compound; space group; method; result
indium aluminum tin sulfide InAl2SnS6; C2/c; r2SCAN meta-GGA; elastic tensor component C46 12.3 GPa
zinc tantalum nitride ZnTa2N4; Fd-3m; r2SCAN meta-GGA; "elastic tensor component C11 352 GPa; elastic tensor component C12 158 GPa; elastic tensor component C44 154 GPa"
intermetallic Ca3Au4In; R-3m; r2SCAN meta-GGA; "elastic tensor component C11 88.7 GPa; elastic tensor component C12 52.1 GPa; elastic tensor component C13 41.3 GPa; elastic tensor component C33 96.1 GPa; elastic tensor component C44 9.9 GPa; elastic tensor component C14 2.9 GPa"
zinc telluride ZnTe; Cmcm; r2SCAN+rVV10; "elastic tensor component C44 17.5 GPa; elastic tensor component C55 31.9 GPa; elastic tensor component C66 29.1 GPa"
Al2Cu2Pd2ZrHf; P-4m2; r2SCAN meta-GGA; "elastic tensor component C11 221 GPa; elastic tensor component C12 104 GPa; elastic tensor component C13 140 GPa; elastic tensor component C33 184 GPa; elastic tensor component C44 57.5 GPa; elastic tensor component C66 22.3 GPa"
Cu5Li2Si4O14; P-1; r2SCAN meta-GGA; "elastic tensor component C44 71.4 GPa; elastic tensor component C55 52.8 GPa; elastic tensor component C66 62.7 GPa; elastic tensor component C14 -1.6 GPa; elastic tensor component C15 -9.9 GPa; elastic tensor component C16 40.8 GPa"
strontium zinc silicide Sr3Zn4Si2; C2/m; r2SCAN meta-GGA; "elastic tensor component C44 39.7 GPa; elastic tensor component C55 20.0 GPa; elastic tensor component C66 39.7 GPa; elastic tensor component C15 -16.8 GPa; elastic tensor component C25 6.2 GPa; elastic tensor component C35 -10.1 GPa"
Tl2Zn(SeO4)2·6H2O; P21/c; r2SCAN meta-GGA; "elastic tensor component C11 36.4 GPa; elastic tensor component C12 19.9 GPa; elastic tensor component C13 23.5 GPa; elastic tensor component C22 44.6 GPa; elastic tensor component C23 16.8 GPa; elastic tensor component C33 46.0 GPa"